| compound | space group | case | functional | cell volume per atom [Å³/atom] |
|---|---|---|---|---|
| orthorhombic YZr2Ni3Al3 | Imm2, no. 44 | (001) biaxial strain, ε = +2.4% | PBE | 17.2 |
| orthorhombic VOF (vanadium(III) oxyfluoride) | Pnma, no. 62 | - | PBEsol | 9.7 |
| B20 CoSi | P213 | - | GFN1-xTB (tight binding) | 11.5 |
| rhombohedral PbHgS2 | R3m, no. 160 | - | r2SCAN+rVV10 | 26.7 |
| hexagonal SiSn | P6_3mc, no. 186 | - | SevenNet-l3i5 (machine-learned potential) | 28.2 |
| trigonal In2PBi | P3m1, no. 156 | - | PBE | 33.1 |
| cubic SiIn | Fm-3m, no. 225 | - | PET-MAD-S 1.6 (machine-learned potential) | 22.0 |
| rhombohedral Si3Ge3N8 | R3, no. 146 | - | PBE+D3(BJ) | 10.6 |
| monoclinic WMo2N3 | C2/m, no. 12 | - | PET-MAD-S 1.6 (machine-learned potential) | 10.0 |
| monoclinic Rb3Ge3Br2ClI6 | Cm, no. 8 | (001) biaxial strain, ε = -1.5% | MACE-MPA-0+D3(BJ) (machine-learned potential) | 38.4 |
| rhombohedral YSc2In2N5 | R-3m, no. 166 | - | MACE-MPA-0 (machine-learned potential) | 12.7 |
| rhombohedral NaClF2 | R-3m, no. 166 | - | PET-MAD-S 1.6 (machine-learned potential) | 15.9 |